DFT results

Compound  Symmetry  Method  Result
Ti2TaRh3  P2/m  r²SCAN  minimum Ti–Rh interatomic distance 2.62 Å; minimum Ta–Rh interatomic distance 2.73 Å
YSc5In3  P63/mcm  r²SCAN  minimum Sc–In interatomic distance 2.88 Å; distance between nearest scandium atoms 3.21 Å; distance between nearest yttrium atoms 3.21 Å
Pd9Nb2Te  P4/mmm  r²SCAN  minimum Nb–Pd interatomic distance 2.67 Å; distance between nearest palladium atoms 2.75 Å; minimum Pd–Te interatomic distance 2.80 Å
CoOs(NH3)6(SCN)6  P-1  r2SCAN+rVV10  minimum N–H interatomic distance 1.02 Å; minimum C–N interatomic distance 1.17 Å; minimum C–S interatomic distance 1.66 Å; minimum Co–N interatomic distance 1.95 Å; minimum Os–S interatomic distance 2.36 Å
NaYP2Se6  P-1  r2SCAN+rVV10  minimum P–Se interatomic distance 2.16 Å; minimum Y–Se interatomic distance 2.90 Å; minimum Na–Se interatomic distance 2.95 Å
neptunium antimonide  P4/mmm  r2SCAN+rVV10  minimum Np–Sb interatomic distance 3.31 Å
C16H17IN2O3  P-1  r2SCAN+rVV10  minimum C–I interatomic distance 2.09 Å
Fe2Mo4N  Fd-3m  r²SCAN  minimum Mo–N interatomic distance 2.13 Å; minimum Mo–Fe interatomic distance 2.45 Å